Calculated properties

Crystal & Case & Method & Remark & Result \\
\hline
reaction Ni(CH2CHCH2)(Cp)* → Ni(CH2CHCH2)* + (Cp)* on Ni-terminated δ-Ni2Si(100) (axes b < a < c) precovered with 7.6 H per nm² & supercell area of 1.05 nm² & harmonic transition-state theory on optB88-vdW//rev-vdW-DF2 & the same calculation in rev-vdW-DF2 missed its lab check on clean surfaces' barriers; the layer rearranges into a higher form than its reference, and a lower one may exist; an adsorbate's ring lies on the surface, and has nearly left its metal; may be too fast, as any rise to the separated fragments isn't counted & log10 of the forward rate coefficient in s⁻¹ at 200 °C 13.0; log10 of the forward rate coefficient in s⁻¹ at 300 °C 13.0; log10 of the forward rate coefficient in s⁻¹ at 400 °C 13.1 \\
fluorinated α-Al$_{2}$O$_{3}$ (0001) with terminal and bridging F coverages of 5.1 and 5.1 nm⁻² & recoil ejection of AlF2 from the surface, outward-normal kick to the whole AlF$_{2}$ group incl. shared ligands, 2 Al-O and 2 F-Al bonds to the surface, Al 1.61 Å below the highest atom, 1.37 nm² cell, 0 K & r2SCAN & - & mean length of its Al–O bonds with the surface prior to the kick 1.75 Å; mean length of its F–Al bonds with the surface prior to the kick 1.99 Å; pre-kick mean Al-F bond length in the group 1.75 Å; initial net Bader charge of the group 0.75 e; Bader charge on the kicked Al atom before the kick 2.50 e; mean Bader charge ⟨q_Al⟩ of its bonding partners before the recoil 2.51 e \\